Simulation summary

According to HSE06, KSc(CO3)2 in R-3 has an average volume per atom of 13.1 Å3/atom.
According to r2SCAN+U, sodium hexafluorocobaltate (Na3CoF6) in R-3 has a theoretical band gap of 2.58 eV.
According to r2SCAN+U, vanadium(II) oxide (VO) in R3m has a net magnetic moment μ of 0.00 μB per atom.
At the r²SCAN level, Sr3Sc2O5Se in P4/mmm shows an average volume per atom of 16.6 Å3/atom.
According to r2SCAN+rVV10, KMn4AsTe3 in Cmcm has a max. atomic moment of 4.02 Bohr magnetons, a net magnetization of 0.00 T and a magnetic energy difference ΔE = E_other − EFM (lowest-energy other order) of -390 meV per magnetic atom.
According to r²SCAN, Sr2FeN2 in I4/mmm has a ρ_calc of 4.58 g/cm3 and a cohesive energy Ec of 4.18 eV/atom.
According to vdW-DF3-opt2, lanthanum oxide bromide (LaOBr) in P4/nmm has a net magnetic moment μ of 0.00 μB per atom.
When SbF3 (orthorhombic, Ama2) is measured, the formation enthalpy is -915.5 kJ/mol, or -2.372 eV/atom (298 K). According to r2SCAN+D4, antimony(III) fluoride (SbF3) in R3m has a formation energy per atom of -2.49 eV/atom.
According to r²SCAN, MnV4N5 in Cmcm has a ρ_calc of 6.33 g/cm3, a decomposition energy (negative if stable) of 52 meV per atom, a cohesive energy Ec of 5.74 eV/atom and a density of states at the Fermi level of 0.13 per eV per atom.
According to r²SCAN, LuNi4Sn in F-43m has a ρ_calc of 10.56 g/cm3, a decomposition energy (negative if stable) of 7 meV per atom, a cohesive energy Ec of 4.73 eV/atom and a density of states at the Fermi level of 0.69 per eV per atom.
According to GGA-PBE, chromium(III) borate (CrBO3) in R-3c has a net magnetic moment μ of 0.00 μB per atom.
At the r²SCAN level, Ca3ZnN4 in P4/nmm shows a ρ_calc of 3.39 g/cm3, a decomposition energy (negative if stable) of 52 meV per atom, a cohesive energy Ec of 4.09 eV/atom and a density of states at the Fermi level of 0.13 per eV per atom.
At the r²SCAN level, CaYIr4B4 in F222 shows an average volume per atom of 14.6 Å3/atom.
According to HSE06, InSnTe in R-3m has a theoretical band gap of 0.33 eV.
According to GGA-PBE, spinel cobalt ferrite has an average volume per atom of 10.3 Å3/atom.
At the HSE06 level, Fe2SeS3 in Pm shows a theoretical direct band gap of 2.39 eV.